Computed values

Formula, Space group, Case, Theory, Result
monoclinic ScGaO3, No. 12, -, DFT-PBEsol, bulk modulus 153 GPa
hexagonal Ho5Tl4, No. 193, -, DFT-r2SCAN, ratio of the second-greatest to the greatest of the three principal plasma energies 0.67; share of sunlight that a flat surface absorbs 42 %; plasmonic quality −ε1/ε2 at 1550 nm 0.00; reflectance at 1550 nm 66 %; contrast of the reflectance between polarisations at 1550 nm 2 points
spinel CoFe2O4, -, -, r2SCAN+U, shear modulus 71 GPa; Young's modulus 190 GPa
cubic Pa2Os6B, No. 225, (110) face, DFT-r2SCAN, surface energy 2.7 J/m2
monoclinic BaIn2P2, No. 11, -, G₀W₀@r2SCAN (with r2SCAN's spin-orbit coupling added), computed least direct gap by G0W0 with spin-orbit coupling 1.02 eV; computed excess of the least direct gap over the band gap by G0W0 with spin-orbit coupling 0.00 eV
rhombohedral InSnTe2, No. 166, -, r2SCAN+rVV10, formation energy -0.3 eV/atom
γ-TeO2, P212121, -, "an optimally tuned hybrid (PBE-based, with a spin-orbit correction)", "computed excess of the least direct gap over the band gap, by the optimally tuned hybrid 0.21 eV"
tetragonal ZnGa2GeN4, No. 121, -, r2SCAN+rVV10, formation energy -0.5 eV/atom
CdSbAs, R3m, -, rev-vdW-DF2, formation energy 0.1 eV/atom
orthorhombic Sr2GeO4, No. 33, -, DFT-HSE06, magnetic moment 0.0 μB/atom
rhombohedral Ca2Rh3Ge, No. 166, -, DFT-r2SCAN, volume 18 Å³/atom
rhombohedral BaSb3O6, No. 148, -, DFT-r2SCAN, volume 17 Å³/atom